Computed values

crystal & symmetry & case & functional & result & experimental value \\
\hline
Na8Ag3 & R-3m & - & r2SCAN+rVV10 & volumetric mass density 3.02 g/cm3; E$_{hull}$ (compound itself excluded from the hull) 94 meV per atom; E$_{coh}$ 1.61 eV/atom; density of states at the Fermi level 0.34 per eV per atom & - \\
Ti$_5$Te$_4$ & I4/m & non-spin-polarized & r2SCAN & volumetric mass density 6.38 g/cm3; density of states at the Fermi level 0.675 per eV per atom & - \\
wurtzite zinc monoxide & - & - & PBEsol & volumetric mass density 5.74 g/cm3; E$_{hull}$ (compound itself excluded from the hull) -871 meV per atom & density 5.61 g/cm³ (zincite) \\
Ir$_5$Co$_4$ & Immm & - & r2SCAN & volumetric mass density 17.15 g/cm3; E$_{hull}$ (compound itself excluded from the hull) 71 meV per atom; E$_{coh}$ 5.99 eV/atom; density of states at the Fermi level 1.04 per eV per atom & - \\
zircon scandium orthovanadate & - & - & r2SCAN & volumetric mass density 3.78 g/cm3; E$_{hull}$ (compound itself excluded from the hull) -55 meV per atom; E$_{coh}$ 6.46 eV/atom & density 3600 kg/m³ \\
BiAcLi & P$\bar{6}$m2 & - & PBEsol & volumetric mass density 8.48 g/cm3; E$_{hull}$ (compound itself excluded from the hull) -18 meV per atom; density of states at the Fermi level 0.45 per eV per atom & - \\
berlinite (aluminium orthophosphate) & - & - & r2SCAN & volumetric mass density 2.62 g/cm3; E$_{hull}$ (compound itself excluded from the hull) -81 meV per atom; E$_{coh}$ 5.90 eV/atom & density 2.58 g/cm³ (berlinite) \\
hexagonal La2O2S & P-3m1 & - & r2SCAN & volumetric mass density 5.72 g/cm3; E$_{hull}$ (compound itself excluded from the hull) -121 meV per atom; E$_{coh}$ 6.75 eV/atom & density 5.81 g/cm³ (hexagonal) \\
Ca2Ni3O8 & C2/m & - & r2SCAN & volumetric mass density 4.44 g/cm3; E$_{hull}$ (compound itself excluded from the hull) -2 meV per atom; E$_{coh}$ 4.82 eV/atom & - \\
pyrochlore gadolinium hafnate & - & - & r2SCAN & volumetric mass density 8.90 g/cm3; E$_{hull}$ (compound itself excluded from the hull) -1 meV per atom; E$_{coh}$ 7.49 eV/atom & - \\
AlMnBiO$_5$ & Pbam & - & r2SCAN+U & volumetric mass density 6.92 g/cm3; E$_{hull}$ (compound itself excluded from the hull) 15 meV per atom & - \\
CuPt$_6$U & P4/mmm & - & r2SCAN & volumetric mass density 18.99 g/cm3; E$_{hull}$ (compound itself excluded from the hull) 6 meV per atom; E$_{coh}$ 5.94 eV/atom; density of states at the Fermi level 0.83 per eV per atom & - \\
Cu$_4$SrAs$_2$ & R$\bar{3}$m & - & rev-vdW-DF2 & volumetric mass density 6.88 g/cm3; E$_{hull}$ (compound itself excluded from the hull) 40 meV per atom; density of states at the Fermi level 0.21 per eV per atom & - \\
NbSiAs & P4/nmm & - & r2SCAN & volumetric mass density 6.69 g/cm3; E$_{hull}$ (compound itself excluded from the hull) -75 meV per atom; E$_{coh}$ 5.29 eV/atom; density of states at the Fermi level 0.18 per eV per atom & - \\
Ba$_2$CoS$_3$O$_9$ & P$\bar{1}$ & - & r2SCAN+U & volumetric mass density 4.03 g/cm3; E$_{hull}$ (compound itself excluded from the hull) 186 meV per atom & - \\
GaRhZr$_4$ & P4/mcc & - & r2SCAN & volumetric mass density 7.38 g/cm3; E$_{hull}$ (compound itself excluded from the hull) 22 meV per atom; E$_{coh}$ 5.71 eV/atom; density of states at the Fermi level 1.38 per eV per atom & - \\
InHgCuTe$_3$ & Cm & - & r2SCAN & volumetric mass density 6.59 g/cm3; E$_{hull}$ (compound itself excluded from the hull) 4 meV per atom; E$_{coh}$ 2.57 eV/atom; density of states at the Fermi level 0.00 per eV per atom & - \\
La5AsTe4 & I4/mmm & - & r2SCAN & volumetric mass density 6.37 g/cm3; E$_{hull}$ (compound itself excluded from the hull) 23 meV per atom; E$_{coh}$ 5.00 eV/atom; density of states at the Fermi level 0.58 per eV per atom & - \\
Y$_2$SeS$_2$ & Pnma & - & r2SCAN & volumetric mass density 4.69 g/cm3; E$_{hull}$ (compound itself excluded from the hull) 36 meV per atom; E$_{coh}$ 5.64 eV/atom & - \\
Nb$_5$HfC$_4$ & C2/m & - & r2SCAN & volumetric mass density 8.59 g/cm3; E$_{hull}$ (compound itself excluded from the hull) 70 meV per atom; E$_{coh}$ 7.55 eV/atom; density of states at the Fermi level 0.37 per eV per atom & - \\
β-carborundum & - & - & r2SCAN & volumetric mass density 3.22 g/cm3; E$_{hull}$ (compound itself excluded from the hull) -299 meV per atom; E$_{coh}$ 6.44 eV/atom & density 3.21 g/cm³ (β (3C), 293 K), cohesive energy 6.15 eV per atom (zincblende) \\
Cd2TeSe & R3m & - & r2SCAN+rVV10 & volumetric mass density 5.70 g/cm3; E$_{hull}$ (compound itself excluded from the hull) 19 meV per atom; E$_{coh}$ 2.57 eV/atom & - \\
Ni$_4$Fe & I4/m & - & r2SCAN & volumetric mass density 8.95 g/cm3; E$_{hull}$ (compound itself excluded from the hull) 44 meV per atom; E$_{coh}$ 4.72 eV/atom; density of states at the Fermi level 1.01 per eV per atom & Fe0.2Ni0.8 (alloy, fcc, Fm-3m): density 8.65 g/cm³ (298 K) \\
β-sodium metagallate & - & - & r2SCAN & volumetric mass density 3.95 g/cm3; E$_{hull}$ (compound itself excluded from the hull) -118 meV per atom; E$_{coh}$ 4.46 eV/atom & density 3.91 g/cm³ (β-NaFeO2 type) \\